First-principles data

With rev-vdW-DF2, we obtain for the reaction MoBr4(g) + 1/2 Si2H6(g) → Mo(s) + SiBr4(g) + 3/2 H2(g) (remark: this method missed its lab check, putting depositions too far uphill) a ΔE_rxn (electronic) of -2.23 eV, a Gibbs free energy of reaction at 200 °C and 1 bar partial pressure of each gas of -2.54 eV, a Gibbs free energy of reaction at 300 °C and 1 bar partial pressure of each gas of -2.59 eV and a Gibbs free energy of reaction at 400 °C and 1 bar partial pressure of each gas of -2.65 eV.

With r²SCAN+rVV10//rev-vdW-DF2, we obtain for the reaction Ru(tmm)(CO)3(g) + 1/4 chd(g) → Ru(s) + 2/3 C6H6(g) + CH3CCH(g) + 3/2 CO2(g) (chd: 1,3-cyclohexadiene, tmm: trimethylenemethane) (remark: this method missed its lab check, putting depositions too far uphill) a ΔE_rxn (electronic) of 0.25 eV, a Gibbs free energy of reaction at 200 °C and 1 bar partial pressure of each gas of -1.02 eV, a Gibbs free energy of reaction at 300 °C and 1 bar partial pressure of each gas of -1.27 eV and a Gibbs free energy of reaction at 400 °C and 1 bar partial pressure of each gas of -1.51 eV.

Calculations on the reaction RhCp(CO)2(g) + 1/2 H2(g) → Rh(s) + CpH(g) + 2 CO(g) with optB88-vdW//rev-vdW-DF2 (remark: this method missed its lab check, putting depositions too far uphill) yield a ΔE_rxn (electronic) of 1.27 eV, a Gibbs free energy of reaction at 200 °C and 1 bar partial pressure of each gas of 0.17 eV, a Gibbs free energy of reaction at 300 °C and 1 bar partial pressure of each gas of -0.05 eV and a Gibbs free energy of reaction at 400 °C and 1 bar partial pressure of each gas of -0.26 eV.